Simulation summary

[HSE06] Hg3Zn3Se4Te2 in Cm: lattice parameter a = 15.89 Å, lattice constant b = 4.303 Å, unit cell dimension c = 10.27 Å, calculated density = 6.720 g/cm3, average nearest-neighbor distance = 2.561 Å, conventional-cell β = 105.7 degrees
[HSE06] Zr2Zn3 in P4/mbm, No. 127, (1 0 0) surface, 9.7 Å film: density of states N(E) averaged over approximately E_F ± 0.2 eV = 0.473 states/eV per atom
[r2SCAN] TiMo5Al2 in P-4m2: density of states N(E) averaged over approximately E_F ± 0.4 eV = 0.598 states/eV per atom
[HSE06] In5Ga2P6As in P1, No. 1: calculated width of the largest electronic gap close to E_F = 1.499 eV, calculated E_LUMO − E_HOMO = 1.499 eV
[r2SCAN] ScIn2AlN4 in I-4: E_f = -0.88 eV atom⁻¹
[PBEsol] VPd2Ag in P4/mmm, Cu substituting for Pd, 1 in 16: substitutional energy = 0.56 eV
[HSE06] LaTa2Ru3 in P4/mmm, No. 123, (1 1 0) surface, 6.6 Å film: calculated band-gap energy = 0.00 eV
[PBEsol] Cr3Co in Pm-3n, No. 223, point defect V_{Co}[0], 32-atom cell: density of states N(E) averaged over approximately E_F ± 0.4 eV = 1.335 states/eV per atom, DOS spin polarization near E_F = -0.09 %, net magnetic moment of the simulation cell (spin only) = 8.463 Bohr magnetons, maximum site-projected spin moment = 0.660 Bohr magnetons
[HSE06] PtNiGe2 in P21/m, No. 11, (0 1 0) surface, 9.0 Å film (remark: doubtful: it includes the strain energy of another functional's geometry): surface energy per unit area = 1.50 J m⁻²
[PBEsol] PdPS in P213: cell volume per atom = 16.2 Å^3/atom
[r2SCAN] SrNi2F6 in P-31m, No. 162, (11-20) surface, 10.4 Å film: electron affinity (EA) = 3.88 eV
[r²SCAN+SOC] TiTaGe in I4/mmm, No. 139, (0 0 1) surface, 7.1 Å film: density of states N(E) averaged over approximately E_F ± 0.2 eV = 0.680 states/eV per atom
[PBEsol] In5N2As2Sb in Cm, No. 8, (0 1 0) surface, 4.0 Å film: surface energy per unit area = 0.39 J m⁻²
[r2SCAN] AgSn5 in Cmmm: E_f = 0.24 eV atom⁻¹
[PBEsol] K2H2FeOF5 in C2/c, No. 15, point defect Sr_{K}, 1 in 8: substitutional energy = -2.98 eV
[LDA] Nb6C5N in P-31m, No. 162: density of states N(E) averaged over approximately E_F ± 0.4 eV = 0.443 states/eV per atom